{"compound": "γ-copper iodide", "system": "Br at the I position, site fraction 1/16", "method": "r2SCAN", "theoretical maximum bandgap in the neighbourhood of the Fermi energy [eV]": 1.609, "theoretical HOMO-LUMO gap [eV]": 1.609, "observed": "undoped CuI (γ, F-43m): band gap = 3.1 eV (direct)"}
{"compound": "GeSi5N8", "space_group": "I-4", "system": "neutral H interstitial, 56-atom cell, from the pure elements", "method": "PET-OMAD-S (machine-learned potential)", "formation energy E_f [eV]": 0.3}
{"compound": "NiRu", "space_group": "P4/mmm", "system": "(110) surface, 9.0 Å film", "method": "PBEsol", "specific surface energy [J m-2]": 2.9}
{"compound": "NiCoV2Si2", "space_group": "P-4m2, tetragonal", "method": "r2SCAN", "magnetic moment [μ_B/atom]": 0.2}
{"compound": "ordered Sn0.5Si0.5O2", "space_group": "Cmmm, orthorhombic", "method": "PBEsol", "length of lattice vector a [angstrom]": 6.278, "lattice constant b [angstrom]": 6.436, "cell parameter along the c axis [angstrom]": 2.956, "density [g/cm^3]": 5.860, "mean distance to the closest neighbouring atom [angstrom]": 1.844, "Si–neighbour distance averaged over the 6 closest atoms [angstrom]": 1.836}
{"compound": "SnGeSi4", "space_group": "C2221, orthorhombic", "method": "PET-OMAD-S (machine-learned potential)", "enthalpy of formation [eV per atom]": 0.1}
{"compound": "AgIrRu2", "space_group": "Pmmm, orthorhombic", "method": "PBE", "minimum optical phonon frequency ω_min at the Γ point (imaginary modes negative) [1/cm]": 107.9}
{"compound": "NbTaTiC3", "space_group": "P3m1, trigonal", "system": "Mo at the Ta position, site fraction 1/4", "method": "r2SCAN", "D(E) averaged from about 0.4 eV below to about 0.4 eV above EF [states/eV per atom]": 0.334}
{"compound": "ordered Ga0.25Al0.75As (11-20) surface", "space_group": "R3m, rhombohedral", "system": "10.0 Å slab", "method": "PBE+D3", "IP [eV]": 5.1}
{"compound": "MnNbBaAs2 (100) surface", "space_group": "I-4m2, tetragonal", "system": "6.0 Å slab", "method": "PBEsol", "work function Φ [eV]": 3.4}
{"compound": "BiSbSeTe2", "space_group": "R3m, rhombohedral", "system": "2D sheet, N = 2 layers", "method": "HSE06@PBE", "remark": "doubtful", "IP [eV]": 5.1}
{"compound": "SnSiGe2", "space_group": "R3m", "system": "(11-20) surface, 6.3 Å film, hydrogen-capped", "method": "rev-vdW-DF2", "remark": "doubtful: it includes the strain energy of another functional's geometry", "surface energy γ relative to the bulk crystal and gas-phase H2 [J m-2]": 0.408}
{"compound": "B2NP (11-20) surface", "space_group": "P3m1, trigonal", "system": "4.3 Å slab", "method": "optB88-vdW", "theoretical energy gap [eV]": 0.4}
{"compound": "Ni3PdSi4 (010) surface", "space_group": "P21/m, monoclinic", "system": "5.1 Å slab", "method": "PBE", "work function Φ [eV]": 4.5}
{"compound": "PtIrSi2 (010) surface", "space_group": "P21/m, monoclinic", "system": "7.1 Å slab", "method": "MACE-MPA-0 (machine-learned potential)", "specific surface energy [J m-2]": 1.8}
{"compound": "ordered InTe0.5Se0.5", "space_group": "R3m, rhombohedral", "method": "HSE06@PBE", "remark": "doubtful: the gap is so narrow that the bands may be crossed or inverted", "theoretical energy gap [eV]": 0.1}